Simulation summary

monoclinic Rb3Dy2HoS6 in #12 was studied in r2SCAN+rVV10, where its m_e* (DOS) equals 1.3 m_0, its conduction-band effective DOS at 300 K equals 3.8e+19 cm^-3, its energy of the next conduction band above the lowest one equals 0.50 eV, its effective mass (holes) equals 0.90 m_0, its density-of-states mass m_d* for holes equals 1.7 m_0 and its hole effective density of states (Nv) at 300 K equals 5.8e+19 cm^-3.

Within r2SCAN+rVV10, rhombohedral ordered PbSe0.5S0.5 in #166 is found to have a m_e* (DOS) of 0.40 m_0, a conduction-band effective DOS at 300 K of 6.3e+18 cm^-3, an energy of the next conduction band above the lowest one of 1.38 eV, an effective mass (holes) of 0.15 m_0, a density-of-states mass m_d* for holes of 0.31 m_0 and a hole effective density of states (Nv) at 300 K of 4.4e+18 cm^-3.

tetragonal K5Br4F in #139 was studied in r2SCAN+rVV10, where its m_e* (DOS) equals 0.54 m_0, its conduction-band effective DOS at 300 K equals 9.9e+18 cm^-3, its energy of the next conduction band above the lowest one equals 0.79 eV, its effective mass (holes) equals 2.9 m_0, its density-of-states mass m_d* for holes equals 4.6 m_0 and its hole effective density of states (Nv) at 300 K equals 2.5e+20 cm^-3.

monoclinic LiCeCuS3 in #11 was studied in DFT-r2SCAN, where its m_e* (DOS) equals 36 m_0, its conduction-band effective DOS at 300 K equals 5.4e+21 cm^-3, its energy of the next conduction band above the lowest one equals 0.00 eV, its effective mass (holes) equals 1.9 m_0, its density-of-states mass m_d* for holes equals 2.3 m_0 and its hole effective density of states (Nv) at 300 K equals 8.5e+19 cm^-3.

monoclinic Li3Mg2NpO6 in #12 was studied in DFT-r2SCAN, where its m_e* (DOS) equals 7.1 m_0, its conduction-band effective DOS at 300 K equals 4.8e+20 cm^-3, its separation between the lowest conduction band and the next one of the same spin equals 0.06 eV, its energy separation to the opposite-spin conduction band minimum equals 0.48 eV, its density-of-states mass m_d* for holes equals 24 m_0 and its hole effective density of states (Nv) at 300 K equals 2.9e+21 cm^-3.

monoclinic KGaCl3 in #14 was studied in r2SCAN+rVV10, where its m_e* (DOS) equals 4.4 m_0, its conduction-band effective DOS at 300 K equals 2.3e+20 cm^-3, its energy of the next conduction band above the lowest one equals 0.00 eV, its effective mass (holes) equals 10 m_0, its density-of-states mass m_d* for holes equals 8.4 m_0 and its hole effective density of states (Nv) at 300 K equals 6.1e+20 cm^-3.

Within r2SCAN+rVV10, monoclinic C16H10CrO6S in #11 is found to have a m_e* (DOS) of 20 m_0, a conduction-band effective DOS at 300 K of 2.3e+21 cm^-3, an energy of the next conduction band above the lowest one of 0.00 eV, an effective mass (holes) of 9.0 m_0, a density-of-states mass m_d* for holes of 6.4 m_0 and a hole effective density of states (Nv) at 300 K of 4.1e+20 cm^-3.

Within r2SCAN+U, monoclinic Ca2FeMoO6 in #12 is found to have a m_e* (DOS) of 1.6 m_0, a conduction-band effective DOS at 300 K of 5.3e+19 cm^-3, a separation between the lowest conduction band and the next one of the same spin of 0.11 eV, an effective mass (holes) of 4.2 m_0, a density-of-states mass m_d* for holes of 12 m_0 and a hole effective density of states (Nv) at 300 K of 9.9e+20 cm^-3.

C17H20O in Cc was studied in r2SCAN+rVV10, where its m_e* (DOS) equals 13 m_0, its conduction-band effective DOS at 300 K equals 1.2e+21 cm^-3, its energy of the next conduction band above the lowest one equals 0.00 eV, its effective mass (holes) equals 22 m_0, its density-of-states mass m_d* for holes equals 11 m_0 and its hole effective density of states (Nv) at 300 K equals 9.4e+20 cm^-3.

monoclinic CuAlTeSe in #9 was studied in DFT-r2SCAN, where its m_e* (DOS) equals 0.15 m_0, its conduction-band effective DOS at 300 K equals 1.4e+18 cm^-3, its energy of the next conduction band above the lowest one equals 0.31 eV, its effective mass (holes) equals 0.59 m_0, its density-of-states mass m_d* for holes equals 0.70 m_0 and its hole effective density of states (Nv) at 300 K equals 1.5e+19 cm^-3.

Within DFT-r2SCAN, orthorhombic Sr2Pb in #62 is found to have a m_e* (DOS) of 0.094 m_0, a conduction-band effective DOS at 300 K of 7.2e+17 cm^-3, an energy of the next conduction band above the lowest one of 0.02 eV, an effective mass (holes) of 0.29 m_0, a density-of-states mass m_d* for holes of 0.68 m_0 and a hole effective density of states (Nv) at 300 K of 1.4e+19 cm^-3.

Within r2SCAN+rVV10, monoclinic ordered Ba3AsSe0.5S0.5 in #14 is found to have a m_e* (DOS) of 3.8 m_0, a conduction-band effective DOS at 300 K of 1.8e+20 cm^-3, a separation between the lowest conduction band and the next one of the same spin of 0.00 eV, an effective mass (holes) of 1.5 m_0, a density-of-states mass m_d* for holes of 1.3 m_0 and a hole effective density of states (Nv) at 300 K of 3.9e+19 cm^-3.

triclinic Rb2W2O3(O2)4·3H2O in #2 was studied in DFT-r2SCAN, where its m_e* (DOS) equals 22 m_0, its conduction-band effective DOS at 300 K equals 2.6e+21 cm^-3, its energy of the next conduction band above the lowest one equals 0.00 eV, its density-of-states mass m_d* for holes equals 20 m_0, its hole effective density of states (Nv) at 300 K equals 2.3e+21 cm^-3 and its splitting of the top two valence bands equals 0.16 eV.

Within r2SCAN+U, chromium jarosite (KCr3(SO4)2(OH)6) is found to have a m_e* (DOS) of 2.4 m_0, a conduction-band effective DOS at 300 K of 9.5e+19 cm^-3, a separation between the lowest conduction band and the next one of the same spin of 0.19 eV, an energy separation to the opposite-spin conduction band minimum of 0.22 eV, an effective mass (holes) of 3.6 m_0 and a density-of-states mass m_d* for holes of 3.8 m_0.

Within r2SCAN+rVV10, triclinic C12H15ClN2OS in #2 is found to have a m_e* (DOS) of 7.3 m_0, a conduction-band effective DOS at 300 K of 4.9e+20 cm^-3, an energy of the next conduction band above the lowest one of 0.00 eV, an effective mass (holes) of 37 m_0, a density-of-states mass m_d* for holes of 11 m_0 and a hole effective density of states (Nv) at 300 K of 9.4e+20 cm^-3.

monoclinic C8H16N2O6S in #15 was studied in r2SCAN+rVV10, where its m_e* (DOS) equals 15 m_0, its conduction-band effective DOS at 300 K equals 1.5e+21 cm^-3, its energy of the next conduction band above the lowest one equals 0.00 eV, its effective mass (holes) equals 8.5 m_0, its density-of-states mass m_d* for holes equals 7.6 m_0 and its hole effective density of states (Nv) at 300 K equals 5.3e+20 cm^-3.

Within DFT-r2SCAN, monoclinic Na2NbF7 in #15 is found to have a m_e* (DOS) of 28 m_0, a conduction-band effective DOS at 300 K of 3.7e+21 cm^-3, an energy of the next conduction band above the lowest one of 0.00 eV, an effective mass (holes) of 21 m_0, a density-of-states mass m_d* for holes of 19 m_0 and a hole effective density of states (Nv) at 300 K of 2e+21 cm^-3.

triclinic CoCr2Ti3(PO4)6 in #1 was studied in r2SCAN+U, where its m_e* (DOS) equals 10 m_0, its conduction-band effective DOS at 300 K equals 7.9e+20 cm^-3, its separation between the lowest conduction band and the next one of the same spin equals 0.05 eV, its energy separation to the opposite-spin conduction band minimum equals 0.02 eV, its effective mass (holes) equals 13 m_0 and its density-of-states mass m_d* for holes equals 7.9 m_0.

Within DFT-r2SCAN, monoclinic Tm5Ru2O12 in #12 is found to have a m_e* (DOS) of 7.2 m_0, a conduction-band effective DOS at 300 K of 4.8e+20 cm^-3, a separation between the lowest conduction band and the next one of the same spin of 0.04 eV, an effective mass (holes) of 20 m_0, a density-of-states mass m_d* for holes of 12 m_0 and a hole effective density of states (Nv) at 300 K of 1e+21 cm^-3.

monoclinic Cs2RbKV2O7 in #12 was studied in DFT-r2SCAN, where its m_e* (DOS) equals 3.6 m_0, its conduction-band effective DOS at 300 K equals 1.7e+20 cm^-3, its energy of the next conduction band above the lowest one equals 0.10 eV, its effective mass (holes) equals 12 m_0, its density-of-states mass m_d* for holes equals 14 m_0 and its hole effective density of states (Nv) at 300 K equals 1.3e+21 cm^-3.

Within DFT-r2SCAN, ZnMoO4·H2O in C2/c is found to have a m_e* (DOS) of 1.5 m_0, a conduction-band effective DOS at 300 K of 4.8e+19 cm^-3, an energy of the next conduction band above the lowest one of 0.39 eV, an effective mass (holes) of 3.2 m_0, a density-of-states mass m_d* for holes of 5.6 m_0 and a hole effective density of states (Nv) at 300 K of 3.3e+20 cm^-3.

Within DFT-r2SCAN, orthorhombic La5AgTi2O7S5 in #62 is found to have a m_e* (DOS) of 8.8 m_0, a conduction-band effective DOS at 300 K of 6.5e+20 cm^-3, an energy of the next conduction band above the lowest one of 0.00 eV, an effective mass (holes) of 2.0 m_0, a density-of-states mass m_d* for holes of 1.6 m_0 and a hole effective density of states (Nv) at 300 K of 5e+19 cm^-3.

Within DFT-r2SCAN, CsLiCl2F8 in C2/m is found to have a m_e* (DOS) of 8.6 m_0, a conduction-band effective DOS at 300 K of 6.3e+20 cm^-3, an energy of the next conduction band above the lowest one of 0.02 eV, an effective mass (holes) of 11 m_0, a density-of-states mass m_d* for holes of 8.8 m_0 and a hole effective density of states (Nv) at 300 K of 6.6e+20 cm^-3.

Within DFT-r2SCAN, rhombohedral K3ReTeO8 in #160 is found to have a m_e* (DOS) of 29 m_0, a conduction-band effective DOS at 300 K of 3.9e+21 cm^-3, an energy of the next conduction band above the lowest one of 0.00 eV, an effective mass (holes) of 3.7 m_0, a density-of-states mass m_d* for holes of 5.5 m_0 and a hole effective density of states (Nv) at 300 K of 3.2e+20 cm^-3.

Within DFT-r2SCAN, monoclinic Ca2SnO2S2 in #12 is found to have a m_e* (DOS) of 3.1 m_0, a conduction-band effective DOS at 300 K of 1.4e+20 cm^-3, an energy of the next conduction band above the lowest one of 2.26 eV, an effective mass (holes) of 1.6 m_0, a density-of-states mass m_d* for holes of 4.2 m_0 and a hole effective density of states (Nv) at 300 K of 2.1e+20 cm^-3.

RbK3Cd2H8 in P-3m1 was studied in DFT-r2SCAN, where its m_e* (DOS) equals 1.1 m_0, its conduction-band effective DOS at 300 K equals 2.9e+19 cm^-3, its energy of the next conduction band above the lowest one equals 1.20 eV, its effective mass (holes) equals 3.6 m_0, its density-of-states mass m_d* for holes equals 7.6 m_0 and its hole effective density of states (Nv) at 300 K equals 5.2e+20 cm^-3.

antifluorite K2PdCl6 was studied in DFT-r2SCAN, where its m_e* (DOS) equals 1.4 m_0, its conduction-band effective DOS at 300 K equals 4.3e+19 cm^-3, its energy of the next conduction band above the lowest one equals 0.79 eV, its effective mass (holes) equals 1.9 m_0, its density-of-states mass m_d* for holes equals 7.6 m_0 and its hole effective density of states (Nv) at 300 K equals 5.2e+20 cm^-3.

orthorhombic Bi2Sn6Se9 in #63 was studied in r2SCAN+rVV10, where its m_e* (DOS) equals 0.31 m_0, its conduction-band effective DOS at 300 K equals 4.4e+18 cm^-3, its energy of the next conduction band above the lowest one equals 0.00 eV, its effective mass (holes) equals 0.32 m_0, its density-of-states mass m_d* for holes equals 0.34 m_0 and its hole effective density of states (Nv) at 300 K equals 4.9e+18 cm^-3.

monoclinic Co3(P2O7)2 in #14 was studied in r2SCAN+U, where its m_e* (DOS) equals 10 m_0, its conduction-band effective DOS at 300 K equals 8.4e+20 cm^-3, its separation between the lowest conduction band and the next one of the same spin equals 0.46 eV, its effective mass (holes) equals 3.3 m_0, its density-of-states mass m_d* for holes equals 6.6 m_0 and its hole effective density of states (Nv) at 300 K equals 4.2e+20 cm^-3.

Within r2SCAN+rVV10, monoclinic C14H12N2O2 in #14 is found to have a m_e* (DOS) of 7.8 m_0, a conduction-band effective DOS at 300 K of 5.5e+20 cm^-3, an energy of the next conduction band above the lowest one of 0.00 eV, an effective mass (holes) of 3.0 m_0, a density-of-states mass m_d* for holes of 2.7 m_0 and a hole effective density of states (Nv) at 300 K of 1.1e+20 cm^-3.

C12H24CoN18O10 in P-1 was studied in r2SCAN+rVV10, where its m_e* (DOS) equals 8.4 m_0, its conduction-band effective DOS at 300 K equals 6.1e+20 cm^-3, its separation between the lowest conduction band and the next one of the same spin equals 0.10 eV, its energy separation to the opposite-spin conduction band minimum equals 0.14 eV, its density-of-states mass m_d* for holes equals 15 m_0 and its hole effective density of states (Nv) at 300 K equals 1.5e+21 cm^-3.

monoclinic La2IrO6 in #14 was studied in DFT-r2SCAN, where its m_e* (DOS) equals 3.3 m_0, its conduction-band effective DOS at 300 K equals 1.5e+20 cm^-3, its separation between the lowest conduction band and the next one of the same spin equals 0.09 eV, its effective mass (holes) equals 8.7 m_0, its density-of-states mass m_d* for holes equals 11 m_0 and its hole effective density of states (Nv) at 300 K equals 9.3e+20 cm^-3.